Computed values

At the rev-vdW-DF2 level, H2 adsorbed on Al-terminated Al3Ti(110) precovered with 17.1 Al per nm² (1.4 nm² cell) shows a hydrogen–hydrogen bond length in the adsorbate of 0.75 Å.